Compound, System, Functional, Remark, Fermi level above the amorphous ZrO₂ VBM at which charge states +2 and +1 have equal formation energy [eV]
interstitial O near the a-ZrO₂/a-Al₂O₃ interface, "site in a-Al₂O₃ at 5.1 Å from interface no. 2, bound to 2 O in the +2 state and to 3 Al in the -2 state", HISS, one site in one model; a metastable level in HSE06; its depth differs with its charge; the same calculation in HSE06 missed its lab check, 1.65